compound, space group, case, method, strain along the (0001) plane normal [%]
rhombohedral ordered PbGeS0.5Te1.5, "R3m, #160", +3.6% (0001) biaxial strain, HSE06, -3.848